Relaxed structures from a DFT study of C on Al's site in Ga7AlAs8 (F-43m)

They can include metastable forms and reference structures, such as a clean host or a free molecule. Learned potentials proposed many of the starting structures, and made any amorphous part.

A periodic cell (Al7As64CGa56, atomic moments summing to 0.5 μB), relaxed in r2SCAN with forces of up to 0.10 eV/Å left:
128
Lattice="-11.3396 0 11.3396 0 11.3396 11.3396 -11.3396 11.3396 0" pbc="T T T"
Ga -0.004 0 0.004
As -1.421 1.419 1.42
As -4.253 4.248 1.422
As -7.091 7.085 1.42
As -9.925 9.925 1.423
Ga -5.673 2.833 2.841
Ga -8.506 5.666 2.84
Ga -2.838 5.669 2.839
Ga -5.672 8.5 2.839
As -4.253 1.414 4.254
As -1.421 4.248 4.254
As -7.087 4.253 4.258
As -9.926 7.087 4.254
As -4.257 7.083 4.257
As -12.791 9.893 4.267
As -7.091 9.921 4.254
As -9.9 12.785 4.269
Ga -5.672 0.001 5.674
Ga -8.504 2.834 5.671
Ga -2.84 2.833 5.674
Ga -11.336 5.663 5.672
Al -5.673 5.67 5.674
Ga -8.506 8.501 5.673
Ga -2.839 8.5 5.673
Al -11.344 11.337 5.667
Ga -5.673 11.334 5.673
Ga -11.347 17.003 5.675
As -7.093 1.414 7.093
As -9.924 4.246 7.094
As -4.257 4.253 7.088
As -12.752 7.081 7.089
As -7.088 7.084 7.088
As -1.42 7.085 7.092
As -15.598 9.92 7.09
As -9.927 9.92 7.085
As -4.254 9.921 7.092
As -7.092 12.749 7.092
As -12.76 12.751 7.085
As -9.927 15.589 7.094
Ga -5.671 2.833 8.505
Ga -8.506 5.669 8.507
Ga -2.84 5.666 8.506
Ga -11.338 8.504 8.51
Ga -5.673 8.501 8.507
Ga -14.177 11.337 8.509
Ga -8.51 11.33 8.511
Ga -11.347 14.168 8.51
Ga -11.336 19.844 8.508
As -9.927 1.419 9.926
As -7.093 4.246 9.924
As -12.79 4.265 9.898
As -15.598 7.082 9.93
As -9.926 7.08 9.928
As -4.253 7.087 9.927
As -18.422 9.894 9.901
As -12.759 9.919 9.926
As -7.085 9.92 9.928
As -1.423 9.925 9.924
As -15.601 12.752 9.926
As -9.925 12.753 9.925
As -4.269 12.783 9.9
As -12.758 15.596 9.926
As -7.093 15.589 9.928
As -9.902 18.419 9.902
Al -11.345 5.664 11.344
Ga -5.671 5.663 11.336
Ga -14.177 8.503 11.345
Ga -8.508 8.503 11.34
Al -17.019 11.337 11.344
Ga -11.341 11.335 11.342
Al -5.668 11.338 11.345
Ga -14.173 14.168 11.336
Ga -8.51 14.168 11.348
Al -11.345 17.017 11.346
Ga -5.673 17.003 11.347
Ga -8.508 19.844 11.337
Ga -19.849 14.176 11.355
Ga -14.179 19.846 11.352
As -9.899 4.264 12.789
As -12.759 7.083 12.759
As -7.088 7.08 12.754
As -15.6 9.92 12.759
As -9.925 9.919 12.761
As -4.267 9.893 12.79
As -18.419 12.784 12.787
As -12.757 12.752 12.759
As -7.085 12.752 12.761
As -15.594 15.586 12.754
As -9.926 15.596 12.759
As -12.79 18.418 12.789
Ga -11.344 8.502 14.178
Ga -14.173 11.33 14.174
Ga -8.508 11.336 14.178
Ga -19.846 11.352 14.182
Ga -22.671 14.174 14.178
Ga -16.996 14.226 14.234
Ga -11.335 14.168 14.174
Ga -19.789 17.022 14.235
Ga -14.232 16.993 14.232
Ga -17.026 19.784 14.232
Ga -11.353 19.845 14.18
Ga -14.177 22.668 14.176
As -9.93 7.081 15.6
As -12.759 9.919 15.6
As -7.088 9.921 15.6
As -15.593 12.748 15.594
As -9.925 12.751 15.601
As -12.755 15.586 15.594
As -18.257 15.758 15.765
As -15.76 18.256 15.759
Al -11.344 11.337 17.018
Ga -19.789 14.228 17.029
Ga -14.234 14.226 16.997
C -17.008 17 17.01
Ga -19.796 19.787 17.005
Ga -14.232 19.782 17.027
As -15.767 15.758 18.257
As -18.269 18.261 18.268
As -9.9 9.895 18.423
As -12.786 12.782 18.419
Ga -14.182 11.352 19.846
Ga -17.029 14.228 19.79
Ga -11.356 14.175 19.849
Ga -19.796 17 19.797
Ga -14.236 17.024 19.788
Ga -17.005 19.786 19.796
Ga -19.849 22.668 19.85
Ga -14.179 14.175 22.67

A periodic cell (Al3As32CGa28, charge -1), relaxed in r2SCAN with forces of up to 0.11 eV/Å left:
64
Lattice="0 11.3396 0 -11.3396 0 0 0 0 11.3396" pbc="T T T"
Al -5.695 0 0.023
Ga -0.005 0.008 0
Ga -8.51 2.85 0.004
Ga -5.673 5.675 0.003
Al -0.024 5.668 0.018
Ga -2.854 8.513 0.019
As -7.09 1.446 1.428
As -1.427 1.417 1.426
As -4.261 4.247 1.421
As -9.918 4.271 1.426
As -7.108 7.088 1.414
As -9.939 9.928 1.43
As -1.469 7.079 1.458
As -4.288 9.893 1.467
Ga -8.513 0.024 2.838
Ga -11.333 2.841 2.835
Ga -0.032 8.51 2.848
Ga -2.851 11.337 2.845
Ga -5.699 2.893 2.889
Ga -2.91 5.646 2.907
Ga -8.48 5.669 2.882
Ga -5.715 8.438 2.91
As -9.915 1.442 4.277
As -4.259 1.436 4.258
As -1.425 4.246 4.259
As -9.932 7.099 4.259
As -7.107 9.934 4.264
As -1.476 9.891 4.285
As -6.927 4.444 4.353
As -4.45 6.906 4.445
Ga -8.441 2.914 5.647
Ga -5.672 0.011 5.672
Ga -2.894 2.892 5.699
C -5.706 5.662 5.696
Ga -0.01 5.678 5.671
Ga -2.919 8.441 5.718
Ga -8.487 8.479 5.696
Al -0.026 11.338 5.687
As -4.361 4.439 6.926
As -6.932 7.012 6.921
As -7.087 1.437 7.087
As -1.431 1.44 7.086
As -9.921 4.265 7.084
As -1.421 7.09 7.108
As -9.922 9.934 7.088
As -4.269 9.934 7.112
Ga -5.652 2.916 8.441
Ga -8.443 5.708 8.436
Ga -8.509 0.013 8.506
Ga -2.84 0.023 8.512
Ga -0.007 2.846 8.505
Ga -2.89 5.666 8.474
Ga -11.331 8.515 8.511
Ga -5.706 8.477 8.476
As -9.925 1.432 9.922
As -4.278 1.439 9.916
As -7.089 4.265 9.915
As -1.429 4.267 9.914
As -9.915 7.077 9.914
As -4.266 7.099 9.925
As -7.094 9.931 9.921
As -1.429 9.925 9.929
Ga -2.837 2.838 11.331
Ga -8.519 8.517 11.334

A periodic cell (Al3As32CGa28, charge +1), relaxed in HSE06:
64
Lattice="0 11.3396 0 -11.3396 0 0 0 0 11.3396" pbc="T T T"
Ga -8.51 2.826 0.02
Al 0 5.661 0
Ga -2.823 8.513 0.014
Al -5.674 11.336 0
As -1.412 1.418 1.411
As -4.242 4.25 1.393
As -7.087 7.095 1.393
As -9.918 9.923 1.412
As -7.06 1.459 1.456
As -9.878 4.274 1.456
As -1.453 7.066 1.451
As -4.269 9.883 1.451
Ga -8.508 0.024 2.823
Ga -11.312 2.827 2.823
Ga -0.016 8.512 2.822
Ga -2.823 11.32 2.822
Ga -5.612 2.895 2.889
Ga -2.892 5.623 2.892
Ga -8.441 5.723 2.888
Ga -5.712 8.445 2.892
As -4.243 1.395 4.244
As -1.392 4.248 4.241
As -9.938 7.093 4.244
As -7.088 9.943 4.24
As -9.883 1.453 4.273
As -1.453 9.883 4.269
As -6.887 4.45 4.446
As -4.455 6.88 4.452
Ga -2.89 2.896 5.612
Ga -8.44 8.447 5.614
Ga -5.67 0.002 5.67
Ga -8.447 2.889 5.71
Ga -11.334 5.667 5.67
C -5.675 5.659 5.674
Ga -2.893 8.442 5.71
Al -0.001 11.336 5.672
As -4.448 4.449 6.887
As -6.886 6.886 6.885
As -7.095 1.399 7.094
As -1.457 1.458 7.06
As -9.936 4.242 7.093
As -1.393 7.096 7.087
As -9.879 9.88 7.059
As -4.24 9.942 7.087
Ga -5.711 2.887 8.447
Ga -8.448 5.625 8.447
Ga -2.889 5.723 8.44
Ga -5.615 8.446 8.438
Ga -2.825 0.024 8.507
Ga -0.022 2.827 8.508
Ga -11.311 8.511 8.508
Ga -8.509 11.313 8.509
As -9.921 1.415 9.919
As -4.273 1.452 9.884
As -7.094 4.241 9.935
As -1.456 4.274 9.877
As -9.884 7.062 9.884
As -4.244 7.093 9.937
As -7.06 9.879 9.878
As -1.411 9.925 9.916
Ga -11.335 -0.001 11.335
Ga -2.825 2.828 11.312
Ga -5.67 5.667 11.332
Ga -8.508 8.511 11.312

A periodic cell (Al3As32CGa28, net moment 1 μB), relaxed in HSE06:
64
Lattice="0 11.3396 0 -11.3396 0 0 0 0 11.3396" pbc="T T T"
Ga -8.502 2.834 0.004
Al -0.005 5.659 0.005
Ga -2.833 8.503 0.018
Al -5.677 11.33 0.005
As -7.067 1.449 1.437
As -1.417 1.412 1.416
As -4.246 4.24 1.394
As -9.887 4.268 1.437
As -7.096 7.089 1.394
As -9.925 9.919 1.417
As -1.459 7.057 1.459
As -4.278 9.877 1.459
Ga -8.51 0.022 2.823
Ga -11.313 2.826 2.823
Ga -0.019 8.503 2.832
Ga -2.832 11.318 2.832
Ga -5.649 2.89 2.883
Ga -2.903 5.618 2.902
Ga -8.446 5.687 2.883
Ga -5.718 8.433 2.901
As -4.245 1.41 4.245
As -1.395 4.24 4.246
As -9.926 7.091 4.245
As -7.095 9.941 4.246
As -9.89 1.445 4.275
As -1.461 9.875 4.278
As -6.889 4.447 4.396
As -4.449 6.887 4.447
Ga -2.884 2.889 5.649
Ga -8.445 8.452 5.649
Ga -5.667 0.005 5.666
Ga -8.431 2.905 5.671
Ga -11.332 5.67 5.665
C -5.676 5.66 5.674
Ga -2.903 8.432 5.717
Al -0.006 11.33 5.675
As -4.397 4.446 6.888
As -6.89 6.939 6.888
As -7.084 1.42 7.084
As -1.438 1.448 7.066
As -9.917 4.252 7.084
As -1.395 7.089 7.096
As -9.887 9.898 7.066
As -4.246 9.941 7.095
Ga -5.67 2.904 8.431
Ga -8.431 5.665 8.431
Ga -2.884 5.686 8.445
Ga -5.65 8.452 8.444
Ga -2.824 0.023 8.509
Ga -0.005 2.834 8.501
Ga -11.314 8.513 8.509
Ga -8.502 11.331 8.5
As -9.917 1.419 9.916
As -4.275 1.445 9.891
As -7.084 4.251 9.916
As -1.437 4.269 9.886
As -9.891 7.061 9.89
As -4.245 7.091 9.925
As -7.067 9.898 9.886
As -1.417 9.919 9.924
Ga -11.335 0.001 11.335
Ga -2.823 2.826 11.312
Ga -5.666 5.67 11.331
Ga -8.51 8.513 11.313

A periodic cell (Al3As32CGa28, charge -1), relaxed in HSE06:
64
Lattice="0 11.3396 0 -11.3396 0 0 0 0 11.3396" pbc="T T T"
Ga -8.489 2.825 0.017
As -1.383 1.444 1.379
As -7.032 1.461 1.446
As -9.853 4.282 1.444
As -4.202 4.291 1.416
As -7.025 7.113 1.416
As -1.371 7.102 1.368
As -9.873 9.933 1.379
As -4.213 9.945 1.368
Ga -8.461 0.002 2.821
Ga -2.795 0.015 2.792
Ga -11.314 2.855 2.82
Ga -2.848 5.802 2.843
Ga -11.299 8.52 2.792
Ga -5.513 8.468 2.842
Ga -5.614 2.936 2.906
Ga -8.379 5.7 2.906
As -9.9 1.416 4.231
As -4.232 1.404 4.228
As -1.421 4.29 4.198
As -9.911 7.082 4.228
As -7.025 9.895 4.199
As -1.372 9.944 4.21
As -4.345 6.972 4.34
As -6.963 4.352 4.544
Ga -2.847 8.468 5.509
Ga -2.909 2.936 5.611
Ga -8.379 8.405 5.61
Al -11.314 0 5.654
Ga -8.495 2.821 5.683
Ga -11.335 5.658 5.653
Ga -5.658 11.322 5.653
C -6.281 5.035 6.278
As -1.45 1.46 7.028
As -4.547 4.352 6.959
As -6.962 6.767 6.958
As -1.42 7.113 7.021
As -9.854 9.866 7.029
As -4.204 9.895 7.021
As -7.085 1.384 7.081
As -9.932 4.23 7.081
Ga -2.909 5.699 8.376
Ga -5.615 8.405 8.375
Ga -2.825 0.001 8.456
Ga -5.687 2.82 8.491
Ga -0.021 2.825 8.485
Ga -8.496 5.629 8.491
Ga -11.314 8.491 8.457
Ga -8.489 11.295 8.485
As -9.899 1.416 9.894
As -4.235 1.416 9.895
As -7.086 4.23 9.928
As -1.447 4.282 9.85
As -9.899 7.08 9.895
As -4.232 7.083 9.907
As -7.033 9.867 9.851
As -1.383 9.933 9.869
Ga -11.314 0.003 11.309
Al -5.658 0.001 11.311
Ga -2.825 2.855 11.309
Al -11.314 5.657 11.312
Ga -5.658 5.658 11.33
Ga -8.461 8.491 11.309
Ga -2.796 8.519 11.296

A periodic cell (Al3As32CGa28, charge -3), relaxed in HSE06 with forces of up to 0.12 eV/Å left:
64
Lattice="0 11.3396 0 -11.3396 0 0 0 0 11.3396" pbc="T T T"
Ga -0.006 0.02 0.005
Al -0.008 5.649 0.009
Ga -8.534 8.508 0.029
Ga -2.865 8.501 0.028
Al -5.658 11.331 0.001
As -7.078 1.423 1.386
As -1.437 1.406 1.436
As -4.237 4.249 1.385
As -9.886 4.273 1.408
As -7.141 7.054 1.411
As -1.43 7.068 1.43
As -9.942 9.942 1.448
As -4.305 9.856 1.484
Ga -8.491 0.019 2.844
Ga -11.31 2.838 2.812
Ga -5.654 2.844 2.825
Ga -2.872 5.652 2.873
Ga -5.764 8.362 2.938
Ga -0.029 8.501 2.864
Ga -2.864 11.286 2.863
Ga -8.489 5.629 2.964
As -4.237 1.425 4.237
As -1.385 4.248 4.238
As -9.869 1.471 4.271
As -6.769 4.39 4.321
As -9.909 7.148 4.29
As -7.119 9.915 4.286
As -1.485 9.857 4.304
As -4.405 6.785 4.401
C -5.024 4.973 5.017
Ga -5.66 0 5.66
Ga -2.828 2.845 5.655
Ga -8.38 2.956 5.655
Ga -11.329 5.686 5.67
Al -0.003 11.331 5.657
Ga -2.94 8.36 5.762
Ga -8.479 8.486 5.799
As -4.327 4.391 6.768
As -6.94 7.009 6.938
As -7.08 1.424 7.081
As -1.386 1.424 7.077
As -9.863 4.315 7.087
As -1.414 7.052 7.142
As -9.952 9.94 7.106
As -4.284 9.916 7.117
Ga -5.655 2.955 8.381
Ga -8.448 5.832 8.446
Ga -8.516 0.009 8.516
Ga -2.844 0.02 8.49
Ga -11.306 2.871 8.478
Ga -2.966 5.624 8.491
Ga -5.798 8.486 8.477
Ga -0.031 8.507 8.533
As -9.919 1.448 9.919
As -4.271 1.471 9.869
As -7.089 4.315 9.862
As -1.405 4.272 9.887
As -9.946 7.1 9.945
As -4.29 7.147 9.909
As -7.105 9.939 9.95
As -1.449 9.943 9.942
Ga -2.812 2.839 11.309
Ga -8.479 2.871 11.306
Ga -5.671 5.685 11.327

A periodic cell (Al3As32CGa28, charge -2, net moment 1 μB), relaxed in HSE06:
64
Lattice="0 11.3396 0 -11.3396 0 0 0 0 11.3396" pbc="T T T"
Ga -8.483 2.832 0.001
As -1.389 1.436 1.385
As -7.04 1.454 1.429
As -9.861 4.274 1.428
As -4.209 4.28 1.417
As -7.036 7.106 1.417
As -1.379 7.093 1.376
As -9.88 9.928 1.385
As -4.222 9.936 1.375
Ga -8.464 0.003 2.819
Ga -2.806 0.01 2.802
Ga -11.313 2.852 2.819
Ga -11.304 8.509 2.801
Ga -5.529 8.461 2.85
Ga -5.649 2.928 2.904
Ga -8.387 5.665 2.903
Ga -2.855 5.787 2.851
As -9.908 1.408 4.234
As -4.236 1.415 4.231
As -1.421 4.279 4.205
As -9.9 7.079 4.231
As -7.036 9.895 4.205
As -1.379 9.936 4.217
As -4.349 6.966 4.346
As -6.946 4.369 4.505
Ga -2.854 8.461 5.524
Ga -8.477 2.838 5.643
Ga -2.907 2.927 5.646
Ga -8.387 8.408 5.645
Ga -11.333 5.659 5.652
Al -11.323 11.332 5.663
Ga -5.657 11.323 5.652
C -6.241 5.074 6.238
As -4.508 4.369 6.943
As -6.946 6.806 6.942
As -1.433 1.453 7.036
As -1.421 7.106 7.033
As -9.862 9.883 7.037
As -4.21 9.894 7.032
As -7.077 1.404 7.072
As -9.912 4.239 7.072
Ga -2.907 5.664 8.384
Ga -5.65 8.408 8.383
Ga -2.823 0.002 8.46
Ga -5.647 2.839 8.473
Ga -0.006 2.832 8.479
Ga -8.478 5.669 8.473
Ga -11.314 8.493 8.46
Ga -8.484 11.31 8.479
As -9.894 1.421 9.89
As -4.238 1.408 9.903
As -7.076 4.239 9.907
As -1.431 4.274 9.857
As -9.908 7.077 9.903
As -4.235 7.079 9.896
As -7.04 9.884 9.858
As -1.389 9.928 9.877
Ga -11.313 0.004 11.309
Ga -2.824 2.852 11.309
Al -11.322 5.647 11.319
Ga -5.657 5.659 11.329
Ga -8.464 8.493 11.309
Ga -2.806 8.509 11.3
Al -5.667 11.333 11.319

A periodic cell (Al3As32CGa28, charge -1, net moment 2 μB), relaxed in HSE06 with forces of up to 0.13 eV/Å left:
64
Lattice="0 11.3396 0 -11.3396 0 0 0 0 11.3396" pbc="T T T"
Ga -8.493 2.823 0.01
As -1.396 1.425 1.394
As -7.044 1.451 1.437
As -9.867 4.271 1.438
As -4.216 4.273 1.414
As -7.041 7.101 1.418
As -1.385 7.079 1.381
As -9.89 9.922 1.39
As -4.235 9.927 1.379
Ga -8.469 -0.001 2.82
Ga -11.317 2.844 2.823
Ga -11.319 8.506 2.801
Ga -2.809 11.332 2.804
Ga -5.633 2.909 2.897
Ga -8.407 5.682 2.896
Ga -2.858 5.756 2.853
Ga -5.556 8.458 2.857
As -9.896 1.416 4.24
As -4.237 1.4 4.233
As -1.418 4.272 4.214
As -9.917 7.076 4.234
As -7.046 9.897 4.215
As -1.383 9.928 4.23
As -4.354 6.959 4.349
As -6.947 4.37 4.468
Ga -2.861 8.458 5.55
Ga -2.901 2.909 5.631
Ga -8.409 8.414 5.631
Ga -8.477 2.838 5.663
Ga -11.336 5.656 5.66
Al -11.319 11.335 5.667
Ga -5.659 11.318 5.656
C -5.978 5.336 5.973
As -4.472 4.37 6.943
As -6.945 6.843 6.941
As -1.44 1.449 7.04
As -1.423 7.102 7.037
As -9.868 9.875 7.042
As -4.216 9.896 7.042
As -7.085 1.391 7.08
As -9.921 4.23 7.081
Ga -2.901 5.681 8.403
Ga -5.635 8.414 8.404
Ga -2.825 0 8.466
Ga -5.667 2.837 8.472
Ga -0.015 2.823 8.49
Ga -8.477 5.651 8.472
Ga -11.317 8.488 8.466
Ga -8.494 11.301 8.491
As -9.902 1.415 9.898
As -4.246 1.417 9.894
As -7.084 4.23 9.916
As -1.442 4.271 9.864
As -9.897 7.07 9.895
As -4.238 7.076 9.913
As -7.045 9.874 9.864
As -1.394 9.921 9.883
Ga -2.826 2.843 11.313
Al -11.319 5.644 11.316
Ga -5.663 5.655 11.331
Ga -8.471 8.49 11.314
Ga -2.805 8.507 11.314
Ga -11.321 11.337 11.315
Al -5.672 11.335 11.316

A periodic cell (Al3As32CGa28, charge +1), relaxed in DD-RSH-CAM:
64
Lattice="0 11.3396 0 -11.3396 0 0 0 0 11.3396" pbc="T T T"
Ga -8.51 2.825 0.019
Al -0.001 5.659 0.001
Ga -2.822 8.513 0.013
Al -5.676 11.335 0.001
As -1.412 1.418 1.411
As -4.242 4.25 1.393
As -7.086 7.096 1.394
As -1.45 7.063 1.449
As -9.917 9.923 1.412
As -4.271 9.886 1.448
As -7.057 1.459 1.454
As -9.879 4.278 1.454
Ga -8.507 0.024 2.823
Ga -11.312 2.827 2.823
Ga -0.015 8.512 2.822
Ga -2.823 11.321 2.822
Ga -5.614 2.898 2.892
Ga -2.894 5.625 2.894
Ga -8.439 5.722 2.891
Ga -5.709 8.443 2.894
As -4.243 1.395 4.244
As -1.392 4.248 4.241
As -9.938 7.093 4.244
As -7.088 9.942 4.24
As -9.886 1.45 4.277
As -1.45 9.885 4.271
As -6.881 4.456 4.451
As -4.46 6.875 4.457
Ga -2.892 2.898 5.614
Ga -8.438 8.444 5.616
Ga -5.67 0.001 5.67
Ga -8.444 2.891 5.708
Ga -11.334 5.667 5.67
C -5.676 5.658 5.674
Ga -2.895 8.441 5.708
Al -0.002 11.335 5.674
As -4.452 4.455 6.881
As -6.881 6.881 6.88
As -7.095 1.398 7.094
As -1.455 1.458 7.056
As -9.936 4.242 7.093
As -1.394 7.097 7.087
As -9.88 9.882 7.056
As -4.24 9.941 7.087
Ga -5.709 2.889 8.445
Ga -8.446 5.627 8.445
Ga -2.892 5.721 8.438
Ga -5.616 8.443 8.437
Ga -2.825 0.024 8.507
Ga -0.021 2.826 8.508
Ga -11.311 8.511 8.507
Ga -8.51 11.313 8.509
As -9.921 1.415 9.919
As -4.277 1.449 9.887
As -7.094 4.241 9.935
As -1.455 4.278 9.878
As -9.887 7.058 9.887
As -4.244 7.093 9.938
As -7.056 9.881 9.879
As -1.412 9.925 9.916
Ga -11.335 -0.001 11.335
Ga -2.825 2.828 11.312
Ga -5.671 5.667 11.332
Ga -8.508 8.511 11.311

A periodic cell (Al3As32CGa28, net moment 1 μB), relaxed in DD-RSH-CAM:
64
Lattice="0 11.3396 0 -11.3396 0 0 0 0 11.3396" pbc="T T T"
Ga -8.501 2.834 0.004
Al -0.007 5.658 0.006
Ga -2.833 8.503 0.017
Al -5.677 11.329 0.007
As -7.063 1.448 1.436
As -1.417 1.412 1.416
As -4.247 4.241 1.395
As -9.888 4.272 1.436
As -7.095 7.089 1.395
As -9.924 9.919 1.417
As -1.458 7.054 1.457
As -4.28 9.878 1.457
Ga -8.509 0.022 2.823
Ga -11.313 2.826 2.824
Ga -0.018 8.503 2.832
Ga -2.833 11.319 2.832
Ga -5.651 2.893 2.885
Ga -2.905 5.621 2.904
Ga -8.443 5.684 2.885
Ga -5.715 8.431 2.904
As -4.246 1.411 4.245
As -1.396 4.24 4.246
As -9.924 7.09 4.245
As -7.095 9.94 4.246
As -9.893 1.442 4.28
As -1.459 9.877 4.28
As -6.883 4.452 4.403
As -4.454 6.883 4.452
Ga -5.667 0.005 5.666
Ga -8.429 2.907 5.668
Ga -2.886 2.893 5.651
Ga -11.331 5.67 5.665
C -5.676 5.66 5.673
Ga -8.442 8.45 5.651
Ga -2.906 8.43 5.714
Al -0.007 11.328 5.676
As -4.403 4.452 6.883
As -6.884 6.932 6.883
As -7.084 1.421 7.084
As -1.436 1.447 7.062
As -9.916 4.252 7.084
As -1.395 7.089 7.095
As -9.889 9.899 7.062
As -4.247 9.94 7.095
Ga -5.667 2.906 8.429
Ga -8.43 5.668 8.43
Ga -2.887 5.684 8.441
Ga -5.652 8.449 8.441
Ga -2.824 0.023 8.508
Ga -0.005 2.834 8.5
Ga -11.314 8.512 8.509
Ga -8.501 11.331 8.5
As -9.917 1.419 9.916
As -4.28 1.441 9.894
As -7.084 4.251 9.915
As -1.436 4.272 9.887
As -9.894 7.057 9.893
As -4.245 7.09 9.924
As -7.063 9.899 9.887
As -1.417 9.92 9.924
Ga -11.335 0 11.335
Ga -2.824 2.826 11.313
Ga -5.666 5.67 11.33
Ga -8.509 8.512 11.312

A periodic cell (Al3As32CGa28, charge -1), relaxed in DD-RSH-CAM:
64
Lattice="0 11.3396 0 -11.3396 0 0 0 0 11.3396" pbc="T T T"
Ga -8.489 2.825 0.017
As -1.382 1.445 1.378
As -7.027 1.461 1.443
As -9.853 4.287 1.442
As -4.201 4.291 1.416
As -7.024 7.114 1.416
As -1.371 7.099 1.367
As -9.871 9.934 1.378
As -4.216 9.945 1.367
Ga -8.459 0.002 2.82
Ga -2.796 0.018 2.792
Ga -11.313 2.857 2.819
Ga -2.853 5.804 2.849
Ga -11.297 8.52 2.792
Ga -5.512 8.463 2.847
Ga -5.617 2.941 2.906
Ga -8.374 5.697 2.906
As -9.903 1.413 4.232
As -4.233 1.406 4.229
As -1.421 4.291 4.197
As -9.909 7.082 4.229
As -7.024 9.895 4.197
As -1.371 9.945 4.213
As -4.363 6.954 4.359
As -6.956 4.359 4.546
Ga -2.852 8.463 5.508
Ga -2.91 2.94 5.613
Ga -8.374 8.405 5.613
Al -11.316 -0.001 5.655
Ga -8.495 2.821 5.681
Ga -11.334 5.658 5.653
Ga -5.658 11.322 5.653
C -6.29 5.026 6.287
As -1.447 1.46 7.023
As -4.549 4.359 6.952
As -6.955 6.765 6.951
As -1.42 7.114 7.021
As -9.854 9.869 7.024
As -4.202 9.895 7.02
As -7.085 1.384 7.081
As -9.933 4.23 7.081
Ga -2.91 5.697 8.371
Ga -5.618 8.405 8.37
Ga -2.824 0.002 8.454
Ga -5.685 2.821 8.491
Ga -0.021 2.824 8.485
Ga -8.495 5.631 8.491
Ga -11.314 8.493 8.455
Ga -8.49 11.294 8.486
As -9.898 1.417 9.894
As -4.237 1.413 9.898
As -7.085 4.23 9.928
As -1.445 4.287 9.851
As -9.902 7.079 9.898
As -4.233 7.082 9.905
As -7.028 9.869 9.851
As -1.382 9.934 9.867
Ga -11.314 0.003 11.309
Al -5.659 -0.001 11.312
Ga -2.824 2.857 11.309
Al -11.316 5.656 11.313
Ga -5.657 5.658 11.33
Ga -8.46 8.493 11.309
Ga -2.796 8.519 11.293

A periodic cell (Al3As32CGa28, charge -2, net moment 1 μB), relaxed in DD-RSH-CAM with forces of up to 0.12 eV/Å left:
64
Lattice="0 11.3396 0 -11.3396 0 0 0 0 11.3396" pbc="T T T"
Ga -8.481 2.833 0
As -1.388 1.437 1.384
As -7.035 1.453 1.426
As -9.862 4.279 1.425
As -4.208 4.279 1.417
As -7.037 7.106 1.417
As -1.381 7.09 1.377
As -9.879 9.928 1.384
As -4.225 9.935 1.377
Ga -8.462 0.003 2.818
Ga -2.807 0.013 2.802
Ga -11.313 2.853 2.819
Ga -11.302 8.508 2.802
Ga -5.655 2.934 2.902
Ga -8.382 5.659 2.902
Ga -2.861 5.787 2.857
Ga -5.528 8.454 2.856
As -9.912 1.403 4.237
As -4.237 1.419 4.233
As -1.422 4.278 4.205
As -9.896 7.078 4.233
As -7.036 9.894 4.205
As -1.381 9.935 4.22
As -4.369 6.947 4.365
As -6.94 4.376 4.505
Ga -2.86 8.455 5.524
Ga -8.476 2.84 5.637
Ga -2.906 2.933 5.651
Ga -11.332 5.659 5.652
Ga -8.382 8.409 5.651
Al -11.325 11.329 5.664
Ga -5.657 11.324 5.652
C -6.24 5.075 6.237
As -4.507 4.376 6.936
As -6.939 6.807 6.935
As -1.43 1.452 7.031
As -1.421 7.106 7.033
As -9.864 9.886 7.032
As -4.209 9.894 7.032
As -7.076 1.407 7.072
As -9.909 4.24 7.072
Ga -2.906 5.659 8.378
Ga -5.655 8.409 8.377
Ga -2.823 0.002 8.459
Ga -5.641 2.84 8.471
Ga -0.005 2.833 8.477
Ga -8.476 5.676 8.472
Ga -11.313 8.493 8.459
Ga -8.482 11.31 8.478
As -9.894 1.421 9.89
As -4.241 1.404 9.908
As -7.075 4.24 9.905
As -1.428 4.279 9.859
As -9.912 7.074 9.908
As -4.237 7.078 9.891
As -7.036 9.886 9.859
As -1.388 9.928 9.876
Ga -11.313 0.004 11.309
Ga -2.823 2.853 11.308
Al -11.325 5.646 11.322
Ga -5.656 5.659 11.328
Ga -8.463 8.493 11.309
Ga -2.807 8.508 11.298
Al -5.668 11.33 11.322

A periodic cell (Al3As32CGa28, charge -3), relaxed in DD-RSH-CAM with forces of up to 0.11 eV/Å left:
64
Lattice="0 11.3396 0 -11.3396 0 0 0 0 11.3396" pbc="T T T"
Ga -0.005 0.021 0.005
Al -0.007 5.65 0.008
Ga -8.532 8.506 0.029
Ga -2.865 8.5 0.026
Al -5.655 11.325 0.002
As -7.073 1.42 1.382
As -1.439 1.407 1.438
As -4.238 4.249 1.385
As -9.892 4.276 1.402
As -7.148 7.046 1.416
As -1.429 7.065 1.429
As -9.941 9.943 1.449
As -4.31 9.853 1.487
Ga -8.49 0.022 2.845
Ga -11.308 2.838 2.814
Ga -5.661 2.851 2.828
Ga -2.877 5.655 2.877
Ga -5.767 8.357 2.942
Ga -0.027 8.501 2.865
Ga -2.865 11.287 2.864
Ga -8.494 5.618 2.966
As -4.24 1.43 4.239
As -1.386 4.248 4.239
As -9.87 1.47 4.279
As -6.768 4.409 4.328
As -9.906 7.146 4.291
As -7.12 9.915 4.286
As -1.488 9.854 4.309
As -4.413 6.789 4.409
C -5.019 4.976 5.013
Ga -8.375 2.965 5.648
Ga -5.661 0.001 5.661
Ga -2.832 2.852 5.663
Ga -11.329 5.686 5.671
Al -0.003 11.326 5.654
Ga -2.943 8.355 5.765
Ga -8.472 8.48 5.801
As -4.334 4.41 6.766
As -6.917 6.99 6.915
As -7.081 1.429 7.083
As -1.382 1.421 7.072
As -9.859 4.316 7.087
As -1.42 7.044 7.149
As -9.952 9.939 7.101
As -4.285 9.915 7.119
Ga -5.648 2.964 8.376
Ga -8.44 5.837 8.438
Ga -8.515 0.008 8.515
Ga -2.845 0.023 8.489
Ga -11.304 2.875 8.476
Ga -2.969 5.612 8.496
Ga -5.8 8.479 8.469
Ga -0.032 8.505 8.531
As -9.919 1.45 9.919
As -4.28 1.47 9.87
As -7.089 4.315 9.858
As -1.399 4.276 9.893
As -9.945 7.096 9.944
As -4.291 7.146 9.906
As -7.1 9.938 9.95
As -1.45 9.943 9.941
Ga -2.814 2.84 11.306
Ga -8.477 2.874 11.305
Ga -5.671 5.685 11.327
